Computed values

We ran r2SCAN meta-GGA on Ti_Si at the C core of the 90° Shockley partial dislocation in SiC (F-43m, No. 216) (Burgers vector 1/6⟨112⟩, line along ⟨110⟩, glide plane (111), core structure: glide set, with the double-period reconstruction, one defect per 12.3 Å of line) (remark: this method missed its lab check in Si) and found that its binding energy to the dislocation (positive if they attract, charge 0) is 0.83 eV.